First-principles data

WVO4 (space group P21/c), no spin by r2SCAN meta-GGA -> electronic DOS in a window of about ±0.4 eV centered on the Fermi energy 0.564 states/eV per atom
orthorhombic MnNiGe (space group Pnma, No. 62) by DFT (PBE) -> electronic DOS in a window of about ±0.4 eV centered on the Fermi energy 0.498 states/eV per atom, spin polarization near E_F -32.91 %, largest atomic spin magnetic moment 2.996 μ_B
NbW3O8 (space group Cmmm, No. 65) by r2SCAN meta-GGA -> electronic DOS in a window of about ±0.4 eV centered on the Fermi energy 0.311 states/eV per atom
Re3O4 (space group R-3m, No. 166), at p = 6 GPa by DFT (PBEsol) -> electronic DOS in a window of about ±0.4 eV centered on the Fermi energy 0.443 states/eV per atom